First-principles data

Compound, Symmetry, Case, Method, Remark, Mean electron effective mass [m_e]
B4P2AsSb, Cm, -, PBEsol, doubtful, 0.30
Li2TeCl6, P-31m, "freestanding sheet, N = 2 layers", vdW-DF3-opt1, -, 0.99
HgB2SnO6, R-3, -, HSE06, -, 0.45
Sn2Si5, C2/m, -, r2SCAN, doubtful: the gap is so narrow that the bands may be inverted, 0.31
Ag3PO3, R3c, -, WC, -, 0.54
AgHS, Aem2, "freestanding sheet, number of layers: 1", rev-vdW-DF2, -, 0.42
Sn2SeSC2N2F2, Pmn21, -, r2SCAN+rVV10, -, 0.93
B8P6SbAs, Amm2, -, HLE16, -, 0.35
K3ZnH5, I4/mcm, -, PBEsol, -, 0.62
RbK2H2F, I4/mmm, -, MS0, -, 0.85
ordered Na0.25Li0.75N3, C2/m, -, r2SCAN+D3(BJ), -, 1.22
CuI, P-3m1, "sheet, 3 layers", LDA, -, 0.23
Li2CdSiTe4, I-42m, -, rev-vdW-DF2, doubtful, 0.15
Hf2ZrS4Se2, C2, -, HSEsol, doubtful, 0.56
InRhF6, C2/m, "freestanding sheet, N = 3 layers", rVV10, -, 1.95
ordered Hf0.6Zr0.4SSe, Cm, -, HSE06+D3(BJ), doubtful, 0.55
In2TeS5, P1, -, TASK, -, 1.14
Al3GaS4I4, Cm, -, HSE06+D3(BJ), -, 0.45
NaSbSeS, P2/m, -, PBEsol+D3, -, 0.20
VTeI, P21/m, -, rev-vdW-DF2, doubtful, 1.27
Sr4SiGeO8, Cmmm, -, r2SCAN, -, 0.44
Ca2PtO4, Pbam, -, r2SCAN+rVV10, -, 1.00
CoPbO6At, P312, -, r2SCAN+rVV10, -, 0.85
LaY2Lu3N6, C2/m, -, r2SCAN, doubtful, 0.20
Sc4AlInN6, Cmmm, -, LDA (VWN), doubtful, 0.24
ordered Mo0.5W0.5SSe, P2/m, -, r2SCAN+D3(BJ), doubtful, 0.66
MgGa2Se2Te2, P1, -, LDA, -, 0.15
Ba2PbBr3I3, P-62m, -, LDA, -, 0.66
ordered W0.5Mo0.5Te2, Cmm2, "freestanding sheet, number of layers: 1", rVV10, -, 0.44
SrZn2F6, P-31m, -, HISS, -, 0.54
InSbTe3, Pnma, "freestanding sheet, number of layers: 1", BEEF-vdW, -, 0.74
ordered In0.25Ga0.75Te0.25Se0.75, Cm, "freestanding sheet, number of layers: 1", LDA, -, 0.14